r2SCAN+rVV10 gives the reaction O-WF5* + iPrOH → O-WF4(OiPr)* + HF (co-reactant's ligand exchange; following O-H* + WF6 → O-WF5* + HF; the grafted W is bonded to one O of the surface) on hydroxylated α-cristobalite SiO₂(101) (single silanols, 4.9 OH/nm²) (cell area 1.63 nm²) a TS bond length of the new H-F bond of 1.04 Å, a TS bond length of the new W-O bond of 1.97 Å, a saddle-point distance R(O···H) of the bond broken in the reaction of 1.34 Å, a saddle-point distance R(W···F) of the bond broken in the reaction of 2.26 Å and a lower bound on the magnitude of the TS imaginary frequency of 283 cm⁻¹.